Simulation summary

hybrid DFT (HSE06) gives H_ad–Mn_Mo complex, free-standing 2H-phase MoTe2 single layer (remark: the same atoms are lower as another defect; such sites, shapes and spins missed their lab check) a Bader partial charge on the Mn atom, cell charge 0 of 0.80 e, a nearest-neighbor distance of the H atom (to Te) in the 0 charge state of 1.69 Å, an elevation of the hydrogen atom above the sheet's outer plane of atoms with charge 0 of 1.34 Å, a Bader partial charge on the H atom, cell charge 0 of -0.23 e, a nearest-neighbor distance of the Mn atom (to Te) in the -1 charge state of 2.61 Å and a Bader partial charge on the Mn atom, cell charge -1 of 0.80 e.